Simulation summary

PBE run on MgZnO₂ (P3m1, trigonal), Cl incorporated on the O sublattice (Cl_O) (site 1 of 8), 1 in 24 finished: lattice parameter a = 3.332 Å, unit-cell edge length c = 21.18 Å, mean distance between the dopant and its 4 nearest neighbours = 2.457 Å, relative change in volume per atom = 3.623 %
r2SCAN+rVV10 run on Cu₂InGaO₄ (Pmma, orthorhombic), neutral In vacancy (V_In), 32-atom cell finished: net spin magnetization integrated over the cell = 3 μB, largest local magnetic moment (spin contribution) = 0.267 μB